{"formula": "Cu2In5", "sg": "No. 139", "case": "at 8 GPa", "xc": "GGA-PBE", "relative volume change [%]": -11.80}
{"formula": "InPbSi", "sg": "P63/mmc", "case": "at 0.5 GPa", "xc": "r²SCAN", "relative volume change [%]": -0.965}
{"formula": "W2SeO9", "sg": "P4/mmm", "case": "at 4.5 GPa", "xc": "GGA-PBE", "relative volume change [%]": -2.216}
{"formula": "La2RuAlO6", "sg": "No. 123", "case": "at 6 GPa", "xc": "GGA-PBEsol", "relative volume change [%]": -2.654}
{"formula": "LaYAl2O6", "sg": "No. 121", "case": "at 1.5 GPa", "xc": "GGA-PBEsol", "relative volume change [%]": -0.716}
{"formula": "Lu2ScAlO6", "sg": "No. 87", "case": "at 9 GPa", "xc": "r²SCAN", "relative volume change [%]": -4.193}
{"formula": "ordered Sc0.5In0.5N", "sg": "No. 166", "case": "at 4 GPa", "xc": "GGA-PBEsol", "relative volume change [%]": -1.938}
{"formula": "Li2Mn3GaO8", "sg": "No. 166", "case": "at 12 GPa", "xc": "r²SCAN", "relative volume change [%]": -6.580}